Calculated properties

Ir₃Ge in I4/mcm, iridium-site ruthenium (Ru_Ir) (12-fold site), 16.7% Ru doping / MS0 / density of states within about 0.4 eV of the Fermi level 0.742 states/eV per atom
Ti₂Co₂Pd (101) in P4/mbm, film 9.3 angstroms in thickness / MS-B86bl (remark: doubtful: it includes the strain energy of another functional's geometry) / surface energy 2.31 J/m²
Li₄SrBi₂ (112̄0) in R3̄m, film 9.5 angstroms in thickness / HSE12+SOC / computed smallest direct gap 0.887 eV
PbCdI4 in C2/m, sheet, 2 layers / rVV10 / mean electron effective mass 0.35 electron masses
InCu₃Au₄Sn₄ in C2/m / DFT (r2SCAN) / shortest distance between two atoms 2.652 Å
Co₃Si₇ in Im3̄m / GFN1-xTB (tight binding) / bulk modulus 149 GPa
SrIn₅ in P6/mmm, neutral interstitial oxygen atom (Oᵢ), 36-atom supercell, Sr-rich conditions / BEEF-vdW (remark: doubtful: it includes the strain energy of another functional's geometry) / formation energy -2.63 eV
K₃Mn₂O₈ in R3̄m, neutral missing manganese atom (V_Mn), 26-atom host supercell / AM05 / density of states within about 0.4 eV of the Fermi level 0.955 states/eV per atom / spin polarisation near the Fermi level 11.02 % / net spin moment of the cell 0.826 μB / largest spin moment on one atom 0.354 μB